{"formula": "wurtzite Al0.75Sc0.25N:Si with 6.25% cation-site substitution and 2.08% of cation sites vacant for charge compensation", "case": "(0001)-oriented film at +2% biaxial strain, single Al32Sc12Si3N48 special quasirandom structure, monodomain", "xc": "r2SCAN+rVV10", "remark": "not checked against measurements", "elastic constant C11 [GPa]": 301, "elastic constant C12 [GPa]": 126, "elastic constant C13 [GPa]": 116, "elastic constant C33 [GPa]": 193, "elastic constant C44 [GPa]": 113}
{"formula": "ClF3 adsorbed on β-Si3N4(0001) with 6.0 F and 6.0 NH per nm²", "case": "coverage 0.67 per nm², intact", "xc": "r2SCAN+rVV10", "shortest hydrogen bond (N-H···F, from the surface's H to the acceptor) [Å]": 2.16, "largest change in Cl-F bond length on adsorption [Å]": 0.049}
{"formula": "methylated a-SiO2 representing SiOCH, with surface densities of 2.8 nm⁻² for Si-CH3 and 1.4 nm⁻² for OH", "case": "reaction O-[C3H9Si]* + AlEt3 → O-AlEt2* + [C3H9Si]Et (AlEt3 = triethylaluminium) at a full inhibitor layer of (dimethylamino)trimethylsilane (bound by SiMe3(NMe2) + H* → SiC3H9* + C2H7N; 0.7 per nm²), A = 1.45 nm², P = 10 Pa", "xc": "transition-state theory on ωB97M-V//r2SCAN+rVV10", "remark": "not checked against measurements; one patch of a glass that a learned potential made; the slab may have a lower form; with estimated vibrations", "log10 of the net rate per site in s⁻¹, ignoring competing reactions (150 °C)": -14.0, "log10 of the net rate per site in s⁻¹, ignoring competing reactions (250 °C)": -12.2, "log10 of the net rate per site in s⁻¹, ignoring competing reactions (350 °C)": -10.9}
{"formula": "low-density a-InGaZnO4 (ρ = 5.24 g/cm³)", "case": "O atom (bonded to 3 In and 1 Ga at 1.97 to 2.20 Å), defect-free, melt-quenched sample 1", "xc": "r²SCAN", "remark": "such values missed their lab check; a learned potential made the glass", "quadrupole coupling C_Q of ¹⁷O [MHz]": -3.14, "field-gradient asymmetry η": 0.42}